DFT results

PBEsol+DMFT predicts that Co4Fe4NiPt [Amm2] (uniaxial [001] strain of -4.5%) has a calculated energy band gap of 0.00 eV.
EV93 gives Co5Ge3Ni [P6_3/mcm] a calculated energy band gap of 0.00 eV.